{"formula": "Li2TeI6", "sg": "P-31m", "xc": "r²SCAN+D3(BJ)", "heat of formation [eV atom⁻¹]": -0.95}
{"formula": "In2PBi", "sg": "I-42d", "xc": "MS0", "heat of formation [eV atom⁻¹]": -0.09}
{"formula": "L12 NiPt3", "sg": "Pm-3m", "xc": "PBEsol", "heat of formation [eV atom⁻¹]": -0.06}
{"formula": "MnCoIrSn", "sg": "Pmmm", "xc": "LDA", "heat of formation [eV atom⁻¹]": 0.03}
{"formula": "Hg5MnSe2Te4", "sg": "P3m1", "xc": "LDA", "remark": "not the ground state", "heat of formation [eV atom⁻¹]": -0.11}
{"formula": "In3Al2P2Sb3", "sg": "R3m", "xc": "HSE06", "heat of formation [eV atom⁻¹]": -0.24}
{"formula": "CsKTiF6", "sg": "P312", "xc": "MS-PBEl", "heat of formation [eV atom⁻¹]": -3.20}
{"formula": "In3Al5P6As2", "sg": "R3m", "xc": "HSE06", "remark": "doubtful: it includes the strain energy of another functional's geometry", "heat of formation [eV atom⁻¹]": -0.53}